DFT-HSE06 gives diffusion of interstitial gallium in alpha-quartz GeO2 (path: the lowest for long-range travel along one line, charge +3) (remark: a rival form or path lies close; not checked against measurements) a lowest eigenvalue of the saddle-point elastic dipole tensor relative to the orientation-averaged ground state (positive for lattice expansion) of -2.9 eV, a middle principal value of the elastic dipole difference between the transition state and the orientational average of the ground state, positive for expansion of -0.4 eV and a highest principal value of the activation elastic dipole tensor (saddle point minus orientation-averaged ground state, positive for expansion) of 2.1 eV.

DD-r2SCAN predicts that diffusion of interstitial beryllium in zinc-blende SZn (path: the lowest for long-range travel, charge +2) (remark: not checked against measurements) has a lowest eigenvalue of the saddle-point elastic dipole tensor relative to the orientation-averaged ground state (positive for lattice expansion) of -2.0 eV, a middle principal value of the elastic dipole difference between the transition state and the orientational average of the ground state, positive for expansion of -0.1 eV and a highest principal value of the activation elastic dipole tensor (saddle point minus orientation-averaged ground state, positive for expansion) of 4.0 eV.